Compound	Space group	Case	Functional	Remark	Highest Γ-point phonon frequency [cm-1]
tetragonal AgZnPO4 (silver zinc phosphate)	I-4	-	HSE06	without LO-TO splitting	1035
orthorhombic MgTe2 (magnesium ditelluride)	Pnnm	-	PBEsol	without LO-TO splitting	232
tetragonal Ba2BeN2	I4/mmm	+1.5% uniaxial strain along [100]	PBEsol+D3(BJ)	without LO-TO splitting	1207
orthorhombic MgIr3	Imm2	-2.25% biaxial strain in the (001) plane, other dimensions held	PET-OMat-S (machine-learned potential)	without LO-TO splitting	368